Computed values

Calculations on the gas-phase protolysis WH2Cp2 + CH3OH → WH2(CH3O)Cp + CpH with ωB97M-V//ωB97X-D3(BJ) (remark: this method missed its lab check on transition metals' reaction enthalpies) yield a heat of reaction ΔH at 298 K of 125.2 kJ mol⁻¹, a reaction free energy ΔG at 100 °C and 1 bar of 110.9 kJ mol⁻¹, a reaction free energy ΔG at 200 °C and 1 bar of 107.6 kJ mol⁻¹, a reaction free energy ΔG at 300 °C and 1 bar of 104.5 kJ mol⁻¹ and a reaction free energy ΔG at 400 °C and 1 bar of 101.5 kJ mol⁻¹.